Compound & Space group & Case & Theory & Remark & Result \\
\hline
Ti$_5$C$_4$N & R$\bar{3}$m & $\mathrm{O_{N}}$ defect, 1 in 4 & r2SCAN & - & a 3.052 Å; lattice parameter c 37.29 Å; doped-site bond distance d$_{avg}$, averaged over the 6 nearest neighbours 2.212 Å; relative variation of the volume per atom 0.218 % \\
ScInTe$_2$ & R3m & $\mathrm{Bi_{Te}}$ defect (site 1 of 2), 1 in 14 & r2SCAN & - & a 4.205 Å; lattice parameter c 24.33 Å; doped-site bond distance d$_{avg}$, averaged over the 3 nearest neighbours 3.032 Å; relative variation of the volume per atom -0.287 % \\
Ga2SeS & R3m & P substituting for S, 1 in 7 & r2SCAN+D3(BJ) & - & a 3.689 Å; lattice parameter c 23.11 Å; doped-site bond distance d$_{avg}$, averaged over the 3 nearest neighbours 2.326 Å; relative variation of the volume per atom -1.072 % \\
Pb$_3$Sn$_3$SeTe$_5$ & P2/m & $\mathrm{In_{Pb}}$ defect (next to 6 Te), 1 in 6 & r2SCAN & - & a 7.763 Å; cell parameter along the b axis 4.507 Å; lattice parameter c 11.06 Å; doped-site bond distance d$_{avg}$, averaged over the 6 nearest neighbours 3.157 Å; relative variation of the volume per atom -1.427 % \\
BaPt$_2$Al$_2$ & Cmme & $\mathrm{Sn_{Al}}$ defect (4-fold site), 1 in 12 & r2SCAN & - & a 6.286 Å; cell parameter along the b axis 6.503 Å; lattice parameter c 10.40 Å; doped-site bond distance d$_{avg}$, averaged over the 4 nearest neighbours 2.724 Å; relative variation of the volume per atom 1.069 % \\
In$_2$Ga$_2$AlN$_5$ & Cm & - & r2SCAN & - & a 10.91 Å; cell parameter along the b axis 3.288 Å; lattice parameter c 8.115 Å; ∠(a, c) of the conventional cell 119.2 deg \\
Ir3Co & Pmmm & - & PBEsol & - & a 2.677 Å; cell parameter along the b axis 3.720 Å; lattice parameter c 5.303 Å \\
Cd$_2$Zn$_5$S$_5$Te$_2$ & R3m & $\mathrm{Cl_{S}}$ defect (site 1 of 5), 1 in 15 & r2SCAN & - & a 4.097 Å; lattice parameter c 69.88 Å; doped-site bond distance d$_{avg}$, averaged over the 4 nearest neighbours 2.693 Å; relative variation of the volume per atom 2.022 % \\
layered LiCrO$_2$ & R$\bar{3}$m & $\mathrm{N_{O}}$ defect, 1 in 14 & r2SCAN & not the ground state & a 2.924 Å; lattice parameter c 14.24 Å; doped-site bond distance d$_{avg}$, averaged over the 6 nearest neighbours 2.086 Å; relative variation of the volume per atom 0.023 % \\
Sn$_3$Te & P4/mmm & - & r2SCAN & - & a 4.386 Å; lattice parameter c 6.246 Å; density 6.684 g cm⁻³; average nearest-neighbor distance ⟨d$_{NN}$⟩ 3.102 Å; min. internuclear distance 3.102 Å \\
TaNbO5 & P21/m & - & r2SCAN & - & a 3.918 Å; cell parameter along the b axis 3.832 Å; lattice parameter c 12.99 Å; ∠(a, c) of the conventional cell 90.07 deg \\
Cr3PdN & Pm-3m & O substituting for N, 12.5% O & PBEsol & not the ground state; doubtful & a 3.787 Å; doped-site bond distance d$_{avg}$, averaged over the 6 nearest neighbours 1.921 Å; relative variation of the volume per atom 0.073 % \\
InAsS$_2$Se$_2$ & C2 & - & r2SCAN & - & a 8.392 Å; cell parameter along the b axis 9.552 Å; lattice parameter c 5.861 Å; density 4.037 g cm⁻³; average nearest-neighbor distance ⟨d$_{NN}$⟩ 2.285 Å; mean separation ⟨d⟩ between arsenic and its 4 closest neighbors 2.255 Å \\
Cs$_3$PSe$_3$ & R3m & - & HSE06 & - & a 11.45 Å; lattice parameter c 7.220 Å; density 4.054 g cm⁻³; average nearest-neighbor distance ⟨d$_{NN}$⟩ 2.843 Å; average distance between each Se atom and its closest neighbour 2.267 Å \\
Hf$_2$MoPt & P4/mmm & vanadium substituting for Hf, 1 in 16 & r2SCAN & - & a 3.322 Å; lattice parameter c 6.456 Å; doped-site bond distance d$_{avg}$, averaged over the 14 nearest neighbours 3.003 Å; relative variation of the volume per atom -1.141 % \\
Hf$_3$Rh$_2$In$_3$ & P31m & $\mathrm{Sn_{In}}$ defect, 1 in 18 & r2SCAN & - & a 7.413 Å; lattice parameter c 3.290 Å; doped-site bond distance d$_{avg}$, averaged over the 12 nearest neighbours 3.106 Å; relative variation of the volume per atom 0.030 % \\
CaMgSn$_6$ & P4/mmm & - & r2SCAN & - & a 4.749 Å; lattice parameter c 9.255 Å \\
BaFe$_2$C$_2$ & I4/mmm & $\mathrm{Mn_{Fe}}$ defect, 1 in 10 & r2SCAN & - & a 3.515 Å; lattice parameter c 11.22 Å; doped-site bond distance d$_{avg}$, averaged over the 4 nearest neighbours 1.895 Å; relative variation of the volume per atom 0.537 % \\
La$_2$TiIr$_4$Ge$_3$ & C222 & $\mathrm{Cu_{Ir}}$ defect (site 1 of 3), 1 in 12 & r2SCAN & - & a 5.912 Å; cell parameter along the b axis 5.935 Å; lattice parameter c 10.71 Å; doped-site bond distance d$_{avg}$, averaged over the 4 nearest neighbours 2.482 Å; relative variation of the volume per atom -0.094 % \\
SnH$_2$F$_2$ & P2$_1$ & $\mathrm{In_{Sn}}$ defect, 1 in 6 & rVV10 & - & a 5.250 Å; cell parameter along the b axis 5.218 Å; lattice parameter c 5.674 Å; doped-site bond distance d$_{avg}$, averaged over the 4 nearest neighbours 2.196 Å; relative variation of the volume per atom -1.101 % \\
CrNi3S4 & P-43m & P substituting for S, 1 in 16 & PBEsol & - & a 5.117 Å; doped-site bond distance d$_{avg}$, averaged over the 4 nearest neighbours 2.204 Å; relative variation of the volume per atom -0.650 % \\
WHg2TlF6 & Immm & Cl substituting for F (site 1 of 2), 1 in 18 & r2SCAN & - & a 5.928 Å; cell parameter along the b axis 7.537 Å; lattice parameter c 10.12 Å; mean dopant–nearest-neighbour distance 2.316 Å; relative variation of the volume per atom 4.019 % \\
GeAs$_2$Te$_4$ & R$\bar{3}$m & vanadium substituting for Ge, 1 in 4 & r2SCAN+rVV10 & - & a 4.082 Å; lattice parameter c 40.13 Å; doped-site bond distance d$_{avg}$, averaged over the 6 nearest neighbours 2.822 Å; relative variation of the volume per atom -0.640 % \\
Ba$_3$LaTa$_2$O$_9$ & P$\bar{3}$m1 & $\mathrm{Nb_{Ta}}$ defect, 1 in 6 & r2SCAN & - & a 5.979 Å; lattice parameter c 7.537 Å; doped-site bond distance d$_{avg}$, averaged over the 6 nearest neighbours 2.059 Å; relative variation of the volume per atom 0.134 % \\
ScAgTe$_2$ & R3m & - & HSE06 & - & a 4.253 Å; lattice parameter c 22.46 Å; density 5.776 g cm⁻³; average nearest-neighbor distance ⟨d$_{NN}$⟩ 2.807 Å; min. internuclear distance 2.724 Å \\
La$_2$PdCu$_3$As$_4$ & C222 & $\mathrm{Li_{Cu}}$ defect (4-fold site), 1 in 9 & r2SCAN & doubtful: the k-mesh, or the interpolation on it, may be too coarse & a 6.147 Å; cell parameter along the b axis 6.192 Å \\
KFeSSe & P2 & - & r2SCAN & - & a 5.538 Å; cell parameter along the b axis 11.58 Å; lattice parameter c 7.168 Å \\
Mo4NiCuAl10 & Pmmm & Sn substituting for Al (next to 6 Al, 2 Cu and 4 Mo), 1 in 20 & r2SCAN & - & a 3.764 Å; cell parameter along the b axis 7.542 Å; lattice parameter c 8.248 Å; doped-site bond distance d$_{avg}$, averaged over the 12 nearest neighbours 2.828 Å; relative variation of the volume per atom 1.529 % \\
MgRh$_3$B & C2 & - & r2SCAN & - & a 5.595 Å; cell parameter along the b axis 8.185 Å; lattice parameter c 2.885 Å \\
CuGaSn & R$\bar{3}$m & - & r2SCAN & - & a 4.312 Å; lattice parameter c 21.21 Å; density 7.353 g cm⁻³; average nearest-neighbor distance ⟨d$_{NN}$⟩ 2.524 Å; min. internuclear distance 2.465 Å \\
Sc$_2$C & P$\bar{3}$m1 & $\mathrm{B_{C}}$ defect, 1 in 9 & r2SCAN & - & a 3.342 Å; lattice parameter c 5.692 Å; doped-site bond distance d$_{avg}$, averaged over the 6 nearest neighbours 2.346 Å; relative variation of the volume per atom 1.666 % \\
Hf$_3$Ta$_2$Ge$_3$ & P6$_3$/mcm & - & r2SCAN & - & a 7.852 Å; lattice parameter c 5.393 Å \\